We ran r²SCAN on face-centered cubic Co and found that its λ_dip (reflectance) is 430 nm and its R at the reflectance dip is 50 %.
When ZnInAlSe4 (I-4) is calculated with r2SCAN+rVV10, the calculated bandgap is 2.08 eV.
When Rb2Ag2ZrSe2S2 (C2) is calculated with r2SCAN+rVV10, the Rb 4p orbital occupancy per atom is 6.0, the VBM-referenced center of mass of the occupied Rb 4p partial DOS is -10.85 eV, the Ag 4d orbital occupancy per atom is 9.8, the VBM-referenced center of mass of the occupied Ag 4d partial DOS is -3.50 eV, the Zr 4d orbital occupancy per atom is 2.9 and the Se 4p orbital occupancy per atom is 4.8.
We ran r2SCAN+rVV10 on BaGeSe2 (C2/c) and found that its size of the Ge NMR quadrupolar coupling CQ is 54.5 MHz, its maximum germanium nuclear quadrupole resonance (NQR) frequency is 8.95 MHz, its EFG Vzz (Se) is 17.8 ×10²¹ V/m² and its electric field gradient asymmetry η at the selenium nucleus is 0.77.